When Hf on Al's site next to a vacancy of Al in wurtzite AlN (space group P63mc) (charge 0, spin 1, about Cs symmetry, nucleus: N with 4 Al at 1.89 to 1.90 Å, 2.89 Å from the atom with the most spin, mean of 2 alike) is calculated with r2SCAN on HSE06 geometries, the quadrupole coupling eQVzz/h of ¹⁴N is -0.07 MHz and the net spin on the atom (in its Voronoi cell) is 0.036 electrons.